Crystal; Space group; Case; Method; Remark; Result
Rh; Fm-3m, #225; unsupported nanowire of diameter 0.43 nm with its axis along [100], made, 4 atoms per unit cell, T = 300 K, transport along the wire axis; RPBE on rescaled r²SCAN geometries; not checked against measurements; "ballistic conductance 3.88 G₀; Sharvin conductance per unit area 2.02 ×10¹⁵ S/m²; specific ballistic conductance (G/A) divided by its bulk value 0.869; conductivity relative to bulk at the same constant relaxation time 0.497; percentage of ballistic conductance carried by majority-spin electrons 37 %"
the reaction WO* → W* + O* on W(110); -; -; rev-vdW-DF2; this method puts whole depositions too far uphill; reaction energy E_rxn, non-interacting separate adsorbates -0.54 eV
monoclinic ZrO2; P2_1/c, #14; Zr vacancy, charge -1, spin 1/2, about C1 symmetry, nucleus: Zr with 7 O at 1.92 to 2.75 Å, 2.75 Å from the atom with the most spin; PBEsol on HSE06 geometries; "the state is in doubt; the isotropic part is numerically unsure by about 3 MHz; the isotropic part lacks core polarization"; ⁹¹Zr isotropic hyperfine coupling constant 2.72 MHz
amorphous indium gallium zinc oxide with an atomic ratio of In:Ga:Zn = 1:1:2; -; "O atom (bonded to 1 In, 1 Ga and 1 Zn; 3.13 Å from the defect) at an O vacancy (charge 0; the missing O was bonded to 1 Ga and 2 Zn; nearest metals Ga at 1.5 Å, Zn at 1.6 Å, Zn at 1.7 Å, Zn at 3.2 Å and Ga at 3.3 Å)"; LAK on r²SCAN geometries; "such values missed their lab check; a learned potential made the glass"; ¹⁷O quadrupolar coupling constant C_Q 5.38 MHz
CHCHCHCHC adsorbed on Al-terminated γ-TiAl(110); -; -; rev-vdW-DF2; -; "minimum adsorbate–surface C–Ti distance 2.08 Å; minimum adsorbate–surface C–Al distance 2.09 Å; minimum adsorbate–surface H–Ti distance 1.90 Å; longest C-C bond length in the adsorbate 1.45 Å; d_max(C-H) within the adsorbate 1.16 Å"
a free-standing (100) film of 7 cation layers cut from monoclinic (P21/c) HfO2; -; bare; one-shot HSE06 on r²SCAN+rVV10 orbitals and geometries; "not checked against measurements; the k-mesh can miss a band edge"; "ionization energy of the surface with the higher vacuum level 8.28 eV; ionisation energy on the lower-vacuum-level side 8.04 eV; electron affinity of the surface with the higher vacuum level 2.88 eV; electron affinity of the surface with the lower vacuum level 2.64 eV; calculated electronic band gap (counting any surface states) 5.40 eV"
amorphous indium gallium zinc oxide with an atomic ratio of In:Ga:Zn = 2:1:2; -; O vacancy (charge +1); r²SCAN; "not checked against measurements; a learned potential made the glass; such forms are almost never the stable ones; some sites may ionize in a larger cell; some sites aren't minima in HSE06"; "SD of the complete ESR hyperfine pattern from In, Ga and H (24-site average) 138.7 mT; minimum standard deviation of the full EPR spectrum due to In, Ga and H hyperfine coupling among 24 sites 25.3 mT; highest root-mean-square width of the overall ESR hyperfine envelope from In, Ga and H nuclei among 24 sites 482.0 mT; 1σ spread among 24 sites in the standard deviation of the whole electron spin resonance pattern due to indium, gallium and hydrogen hyperfine splittings 135.0 mT"
Co; P6_3/mmc, #194; N atoms dispersed at random in the lattice interstices, defect-to-lattice-site ratio 6.2:100, initial spin moments aligned parallel; GGA-PBEsol; -; "RMS atomic displacement from lattice sites 0.07 Å; largest principal strain against the perfect crystal at equal volume (in any cell, uncertain by up to 2 points) 0.1 %; mean number of cobalt neighbours around an interstitial 6"
cubic GaAs; -; Li substitutional on Ga, chemical potentials referenced to the elemental phases; HSE; not checked against measurements; "defect formation energy E^f for a mid-gap Fermi level 0.97 eV; equilibrium charge state for a mid-gap Fermi level -2 e; defect formation energy at the valence band maximum (q = -1) 1.89 eV; defect formation energy at the valence band maximum (q = -2) 2.32 eV"
aqueous reaction H2O + [Si(OH)3(OIn(OH)3)]⁻ → Si(OH)4 + [In(OH)4]⁻; -; purely implicit solvation in pure water, undissociated molecules at 1 M; ωB97M-V/SMD//B3LYP-D4; checked against only a few measurements; "G(products) − G(reactants) at 25 °C 21.0 kJ mol⁻¹; reaction energy (electronic, no ZPE or thermal corrections) 49.2 kJ mol⁻¹"
polar Pca2₁ phase of ZrO2 with 3.12 cat.% Ba and compensating vacancies on 1.56% of O sites; -; one Zr31BaO63 quasi-random supercell as a single-domain (001) film, equibiaxial strain of -2%, Voigt axes set with 1 on the long axis and 3 on the polarization vector counted from the fluorite structure; LDA; not checked against measurements; "piezoelectric coefficient e31 -0.60 C/m2; piezoelectric coefficient e32 -2.06 C/m2; piezoelectric coefficient e15 -0.01 C/m2; piezoelectric coefficient e24 0.81 C/m2"
TiCl4 adsorbed on TiN(111), with a full layer of O in the places of the next N, and H on one O in three; -; coverage 1.08 per nm², intact; r²SCAN+rVV10; an idealized termination; "shortest Ti-O bond length between adsorbate and surface 1.90 Å; minimum H-bond length, surface O-H···Cl (H···acceptor distance) 1.99 Å; maximum adsorption-induced Ti–Cl bond length change 0.149 Å"
pair of neutral Mg and Ti atoms in vacuum; -; lowest-energy state found, separate α and β spatial orbitals; scalar-relativistic r²SCAN; -; "N↑ − N↓ at 0.45 Å separation 0.00; N↑ − N↓ at 0.5 Å separation 0.00; N↑ − N↓ at 0.6 Å separation 0.00; N↑ − N↓ at 0.7 Å separation 0.00; N↑ − N↓ at 0.8 Å separation 0.00; N↑ − N↓ at 0.9 Å separation 4"
amorphous In-Ga-Zn oxide (In:Ga:Zn = 2:1:3); -; Zn atom (bonded to 4 O at 1.91 to 2.00 Å), defect-free, quenched sample 1; r²SCAN; "such values missed their lab check; a learned potential made the glass"; "⁶⁷Zn quadrupolar coupling constant C_Q -10.0 MHz; quadrupolar asymmetry parameter ηQ 0.79"
alpha-Al2O3; R-3c; Sc on Al's site, charge 0; r²SCAN; -; "Bader partial charge q on one aluminum atom lying 3.7 Å from the defect center 2.51 e; mean Bader charge on 3 O atoms at 4.2 Å from the defect centre -1.67 e; mean Bader charge on 2 O atoms at 5.0 Å from the defect centre -1.67 e"
dissociative attachment process e + WO2Br2 → O⁻ + WOBr2 in the gas phase; -; -; ωB97M-V//ωB97X-D3(BJ); "not checked against measurements; a ground state's spin is unsure"; Eth (thermochemical, 0 K) 5.34 eV